Computed values

We ran DFT-r2SCAN on GaAs (gallium(III) arsenide) in F-43m (sheared along [001] on (110), cell otherwise free to relax) and found that its bond distance r_Ga–As (bond with the largest elongation, shear strain 17.5%) is 2.591 Å, its bond distance r_Ga–As (bond with the largest elongation, shear strain 21%) is 2.630 Å, its bond distance r_Ga–As (bond with the largest elongation, shear strain 24.5%) is 2.672 Å, its bond distance r_Ga–As (bond with the largest elongation, shear strain 28%) is 2.723 Å, its bond distance r_Ga–As (bond with the largest elongation, shear strain 31.5%) is 2.798 Å and its bond distance r_Ga–As (bond with the largest elongation, shear strain 33.2%) is 2.841 Å.